Simulation summary

## C$_{16}$H$_{16}$Se$_4$ (#14)
r²SCAN+rVV10 results
2p orbital population per C atom (occupied states): 3.2
1s orbital population per H atom (occupied states): 0.7
normalized first moment of the occupied H 1s projected density of states about the VBM: -5.95 eV
4p orbital population per Se atom (occupied states): 3.9
normalized first moment of the occupied Se 4p projected density of states about the VBM: -3.60 eV

## Ba2CaCuCr2F14 (C2/c)
r²SCAN+U results
energy separation between the spin-up and spin-down valence band maxima: 1.47 eV
E$_{CBM}$(opposite spin) − E$_{CBM}$: 2.48 eV

## La$_6$RhPd$_5$ (#71)
DFT-r2SCAN results
bare Drude plasma energy: 4.82 eV
lowest of the three principal unscreened plasma energies: 4.51 eV
lowest plasmon excitation energy: 10.78 eV
absorptance averaged over the solar spectrum in the opaque limit: 45 %
visible light transmittance of a 10 nm film: 22 %
hyperbolic window width: 0.00 eV

## Ni$_2$MoGa (#123)
DFT-r2SCAN results
V/N: 12.4 Å3/atom

## KCu$_2$Cl$_4$ (#70)
r²SCAN+U+rVV10 results
total magnetic moment per atom: 0.14 Bohr magnetons per atom

## CaZr2IrO8 (Cmmm)
DFT-r2SCAN results
mean Bader basin volume V$_{Bader}$ of Ca: 11.2 Å3
mean Bader basin volume V$_{Bader}$ of Zr: 10.5 Å3
mean Bader basin volume V$_{Bader}$ of Ir: 10.6 Å3
mean Bader basin volume V$_{Bader}$ of O: 13.8 Å3

## Y$_5$Ru$_2$Te$_2$ (#64)
r²SCAN+rVV10 results
bare Drude plasma energy: 2.03 eV
lowest of the three principal unscreened plasma energies: 0.87 eV
lowest plasmon excitation energy: 14.53 eV
absorptance averaged over the solar spectrum in the opaque limit: 52 %
visible light transmittance of a 10 nm film: 28 %
hyperbolic window width: 0.00 eV

## ZnSeO$_3$·H$_2$O (#14)
r²SCAN+rVV10 results
hole effective mass along b: 1.9 mₑ
m$_h$* (⊥ bc plane): 2.2 mₑ
m$_h$* (∥ c): 7.9 mₑ